DFT results

potassium gold sulfide (KAuS) (Cmcm) by PBEsol+D3(BJ) => formation energy from the elements -0.76 eV atom⁻¹
In2SeBr4 (I4/mmm) by DFT-r2SCAN => formation energy from the elements -0.56 eV atom⁻¹
Sn3Se2Te (C2/c) by r²SCAN+rVV10 => formation energy from the elements -0.37 eV atom⁻¹
ordered Sc0.5In0.5N (P2/m) by DFT (LDA) => formation energy from the elements -1.11 eV atom⁻¹
NbRh3Ga2 intermetallic (P4/mmm) by DFT-PBEsol => formation energy from the elements -0.66 eV atom⁻¹
CsLiCuAgBr4 (C2) by PET-OMAD-S (machine-learned potential) => formation energy from the elements -1.05 eV atom⁻¹
ordered HgGe0.5Si0.5Bi2 (I-4) by mBEEF => formation energy from the elements 0.18 eV atom⁻¹
Sn3As4 (P-43m) by TPSS => formation energy from the elements -0.06 eV atom⁻¹
Ca2Rh3Cd intermetallic (R-3m) by rVV10 => formation energy from the elements -0.41 eV atom⁻¹
La3Mg2Ga intermetallic (P-3m1) by PET-MAD-S 1.6 (machine-learned potential) => formation energy from the elements -0.30 eV atom⁻¹
yttrium aluminum antimonide (Y3AlSb4) (R3m) by DFT-PBEsol => formation energy from the elements -0.39 eV atom⁻¹
yttrium scandium aluminum sulfide (Y2ScAlS6) (R3) by optB88-vdW => formation energy from the elements -2.04 eV atom⁻¹
ordered Sc3Al0.5Ga0.5Si2 (C2/m) by PET-OMat-S (machine-learned potential) => formation energy from the elements -0.67 eV atom⁻¹
LaLu3O6 (Pmn21) by DFT-PBEsol => formation energy from the elements -3.47 eV atom⁻¹
FeGa intermetallic (Pm-3m) by DFT-HSE06 (remark: doubtful: the run may have ended in a false, metastable or unconverged electronic or spin state) => formation energy from the elements 0.18 eV atom⁻¹
palladium indium fluoride (Pd2InF8) (C2/m) by DFT-HSE06 => formation energy from the elements -1.74 eV atom⁻¹
PtNi3Ge2Si2 (Amm2) by LAK (remark: doubtful: it includes the strain energy of another functional's geometry) => formation energy from the elements -0.20 eV atom⁻¹
potassium yttrium sulfide (KYS2) (P-3m1) by DFT-r2SCAN => formation energy from the elements -2.16 eV atom⁻¹
Be3ZnO4 (I-42m) by DFT-PBEsol => formation energy from the elements -2.42 eV atom⁻¹
strontium lanthanum silver fluoride (Sr2LaAgF8) (I4/mmm) by DFT-PBEsol => formation energy from the elements -3.49 eV atom⁻¹
Y3Pt2Ga (P4/mmm) by r²SCAN+D3(BJ) => formation energy from the elements -1.09 eV atom⁻¹
magnesium tin phosphide (MgSnP2) (I-42d) by DFT-HSE06 (remark: doubtful: it includes the strain energy of another functional's geometry) => formation energy from the elements -0.38 eV atom⁻¹
SrAgI3Br3 (P1) by PET-OMAD-S (machine-learned potential) => formation energy from the elements -0.92 eV atom⁻¹
CaSnS2 (P4/mmm) by RPA@r²SCAN (remark: doubtful: it includes the strain energy of another functional's geometry) => formation energy from the elements -1.49 eV atom⁻¹
Ni2AuIn3 intermetallic (Cmmm) by DFT-HSE06 (remark: doubtful: it includes the strain energy of another functional's geometry) => formation energy from the elements -0.24 eV atom⁻¹
BaLaNi2Ru2Ge4 (C222) by MACE-MPA-0 (machine-learned potential) => formation energy from the elements -0.52 eV atom⁻¹
gold gallium selenide (AuGaSe2) (I-42m) by r²SCAN+D3(BJ) => formation energy from the elements -0.38 eV atom⁻¹
AlPOTe3 (P1) by r²SCAN+D3(BJ) (remark: doubtful: it includes the strain energy of another functional's geometry) => formation energy from the elements -0.62 eV atom⁻¹
hafnium palladium silicide (HfPdSi) (P-6m2) by DFT-PBEsol => formation energy from the elements -0.89 eV atom⁻¹
Ca2CdTeO6 (R3) by r²SCAN+D3(BJ)-ATM => formation energy from the elements -2.20 eV atom⁻¹
NaAgZnSiTe4 (I-4) by r²SCAN+D4 (remark: doubtful: it includes the strain energy of another functional's geometry) => formation energy from the elements -0.41 eV atom⁻¹
Cd2SSe (Pmn21) by PET-OMat-S (machine-learned potential) => formation energy from the elements -0.63 eV atom⁻¹